First-principles data

oxygen adsorbed on a single atomic layer of platinum on palladium (111) subjected to +1% strain / the mean of r2SCAN and BEEF-vdW / adsorption energy of oxygen at a coverage of 1/4 ML -1.23 eV / work function change at 1/4 ML 0.13 eV / ΔE_swap of the top two layers with O adsorbed -0.10 eV atom⁻¹
oxygen adsorbed on a single atomic layer of titanium on rhenium (0001) subjected to +3% strain / HSE06 (our DFT code, free layers: 2, layers: 4, spin orbit: False) / adsorption energy of oxygen at a coverage of 1/4 ML -6.94 eV / work function change at 1/4 ML 0.12 eV
O/Re/Ag/Re(0001) / the mean of r2SCAN and BEEF-vdW / adsorption energy of oxygen at a coverage of 1/4 ML -3.57 eV / perpendicular stretch frequency ν⊥ of O adatoms at 1/4 ML 496 cm^-1 / ΔE_swap of the top two layers with O adsorbed 0.25 eV atom⁻¹
O/Pd(111) (ε = +3%) / r2SCAN (VASP, free layers: 2, k points: 12, layers: 4) / adsorption energy of oxygen at a coverage of 1/4 ML -1.72 eV / perpendicular stretch frequency ν⊥ of O adatoms at 1/4 ML 418 cm^-1
oxygen on a monolayer of Pd on Ru(0001) at -1.3% strain / BEEF-vdW (Quantum ESPRESSO, free layers: 2, k points: 12, layers: 10) / adsorption energy of oxygen at a coverage of 1/4 ML -0.48 eV
O adlayer on a monolayer Zn film on the Re(0001) substrate / the mean of r2SCAN and BEEF-vdW / adsorption energy of oxygen at a coverage of 1/4 ML -1.98 eV / differential O adsorption energy from 1/4 to 1/2 ML -1.64 eV / O adsorption energy (θ = 1/2 → 1 ML) 0.25 eV / work function change at 1/4 ML 0.68 eV / perpendicular stretch frequency ν⊥ of O adatoms at 1/4 ML 389 cm^-1 / ΔE_swap of the top two layers with O adsorbed 0.35 eV atom⁻¹
oxygen adsorbed on a single atomic layer of ruthenium on rhodium (111) subjected to +1% strain / the mean of r2SCAN and BEEF-vdW / adsorption energy of oxygen at a coverage of 1/4 ML -2.94 eV / ΔE_swap of the top two layers with O adsorbed 0.11 eV atom⁻¹
O* on -2.5%-strained Ni_ML/Co/Ni(111) / the mean of r2SCAN and BEEF-vdW / adsorption energy of oxygen at a coverage of 1/4 ML -2.06 eV / differential O adsorption energy from 1/4 to 1/2 ML -0.89 eV / O adsorption energy (θ = 1/2 → 1 ML) 0.71 eV / ΔE_swap of the top two layers with O adsorbed -0.083 eV atom⁻¹
O adsorbed on monolayer Al on Os/Ir(111) under +1% strain / PET-MAD (a learned potential) / adsorption energy of oxygen at a coverage of 1/4 ML -5.40 eV / differential O adsorption energy from 1/4 to 1/2 ML -5.48 eV / O adsorption energy (θ = 1/2 → 1 ML) -6.19 eV / perpendicular stretch frequency ν⊥ of O adatoms at 1/4 ML 475 cm^-1
O/Cu(111) (ε = +7.5%) / BEEF-vdW (VASP) / adsorption energy of oxygen at a coverage of 1/4 ML -1.56 eV / differential O adsorption energy from 1/4 to 1/2 ML -0.64 eV
O/Nb(110) (ε = -2%) / the mean of r2SCAN and BEEF-vdW / adsorption energy of oxygen at a coverage of 1/4 ML -4.65 eV / work function change at 1/4 ML -0.02 eV / ΔE_swap of the top two layers with O adsorbed 0.00 eV atom⁻¹
oxygen on Pt_ML/Ag/Au(111) / HSE06 (our DFT code, free layers: 2, k points: 12, layers: 4) / adsorption energy of oxygen at a coverage of 1/4 ML -1.53 eV / differential O adsorption energy from 1/4 to 1/2 ML -0.73 eV / work function change at 1/4 ML -0.18 eV
O/Re(0001) (ε = +0.5%) / the mean of r2SCAN and BEEF-vdW / adsorption energy of oxygen at a coverage of 1/4 ML -3.59 eV / differential O adsorption energy from 1/4 to 1/2 ML -3.46 eV / O adsorption energy (θ = 1/2 → 1 ML) -3.01 eV / work function change at 1/4 ML 0.13 eV / perpendicular stretch frequency ν⊥ of O adatoms at 1/4 ML 532 cm^-1 / ΔE_swap of the top two layers with O adsorbed 0.00 eV atom⁻¹
O* on +1.6%-strained Mo_ML/W/Mo(110) / the mean of r2SCAN and BEEF-vdW / adsorption energy of oxygen at a coverage of 1/4 ML -4.31 eV / perpendicular stretch frequency ν⊥ of O adatoms at 1/4 ML 476 cm^-1 / ΔE_swap of the top two layers with O adsorbed 0.12 eV atom⁻¹
O adlayer on a monolayer W film on the Os(0001) substrate / RPA (VASP, free layers: 2, k points: 12, layers: 4) / adsorption energy of oxygen at a coverage of 1/4 ML -4.21 eV
oxygen on a monolayer of Tc on Os(0001) / r2SCAN (VASP, cutoff ev: 650, free layers: 2, k points: 12, layers: 4, spin orbit: False) / adsorption energy of oxygen at a coverage of 1/4 ML -3.90 eV / perpendicular stretch frequency ν⊥ of O adatoms at 1/4 ML 525 cm^-1